DFT results

Compound & Symmetry & System & Functional & Remark & Result \\
\hline
Nb3 Pd2 & I4/mmm & - & HSE06 & doubtful: it includes the strain energy of another functional's geometry & enthalpy of formation -0.32 eV/atom \\
Ca2 Lu1 O6 W1 & C2/m & - & PET-OMAD-S (machine-learned potential) & - & frequency of the lowest Γ-point optical mode (negative values denote imaginary frequencies) 88.87 cm-1 \\
Ga1 Hf2 Ni4 Zn1 & P$\bar{3}$m1 & - & r²SCAN & - & enthalpy of formation -0.53 eV/atom \\
Mn1 Pb1 Sc1 & Pnma & - & PET-OMat-S (machine-learned potential) & - & G$_{Hill}$ 28.04 GPa; aggregate Young's modulus Y (VRH) 72.97 GPa; isotropic Poisson ratio (VRH) 0.301; polycrystalline longitudinal sound velocity 3.533 km s⁻¹; polycrystalline transverse sound velocity 1.884 km s⁻¹; Debye temperature from elastic wave velocities 225.3 K \\
Ga1 In9 Pb2 & P4/mmm & +1% biaxial strain in the (010) plane & BEEF-vdW & - & average volume per atom 29.4 Å³ per atom \\
Cu4 Mg1 Mn1 Zn2 & P4/mmm & -1.5% biaxial strain in the (100) plane & GGA-PBEsol & - & density of states within about 0.4 eV of the Fermi energy 0.364 states/eV per atom; largest local magnetic moment (spin contribution) 3.349 μB; energy relative to the unstrained structure 4.568 meV per atom; mean in-plane normal stress in the tension-positive convention -3.650 GPa \\
Cd3SeTe2 & I-4m2 & - & PET-MAD-S 1.6 (machine-learned potential) & - & enthalpy of formation -0.63 eV/atom \\
Zn2CdO3 & Cmc21 & - & HSE06 & - & average volume per atom 13.2 Å³ per atom \\
Zn3SeTe2 & C222 & - & LDA (VWN) & doubtful: the gap is so narrow that the bands may be crossed or inverted & calculated bandgap 0.11 eV \\
Eu1 Li4 P3 & P4/mmm & - & HSE06 & - & density of states within about 0.2 eV of the Fermi energy 0.244 states/eV per atom; spin polarization ratio near the Fermi energy -7.69 %; G$_{Hill}$ 34.62 GPa; aggregate Young's modulus Y (VRH) 81.92 GPa; C11 87.85 GPa; C12 30.59 GPa \\
Br1 Ge1 H3 & Cmc2$_1$ & - & GLLB-SC & doubtful & hole eff. mass (directional harmonic avg.) 1.576 m_0 \\
Rh3Ni2 & R-3m & - & r²SCAN & - & density of states within about 0.2 eV of the Fermi energy 1.317 states/eV per atom; spin polarization ratio near the Fermi energy -20.07 %; largest local magnetic moment (spin contribution) 0.872 μB \\
Co1 Cu1 Se4 Sn1 & Imma & - & PET-OMat-S (machine-learned potential) & - & bulk elastic modulus 69 GPa \\
Ag1 Mn1 Te2 & R3m & - & HSE06 & not the ground state & magnetic moment 1.00 μB per atom \\
Ge2 Se1 Sn2 Te3 & Pm & -1.6% uniaxial strain along [010] & rev-vdW-DF2 & doubtful: the gap is so narrow that the bands may be crossed or inverted & calculated E$_g$ (direct) 0.415 eV \\
Al1 Cu1 Nb1 & Imma & - & MACE-MPA-0 (machine-learned potential) & - & frequency of the lowest Γ-point optical mode (negative values denote imaginary frequencies) 95.44 cm-1 \\